Calculations on ordered Ge0.75Si0.25 (No. 115) with GGA-PBEsol yield a lattice constant a of 3.963 Å, a lattice constant c of 5.603 Å, a density of 4.643 g/cm³ and a mean distance to the nearest neighbour of 2.417 Å.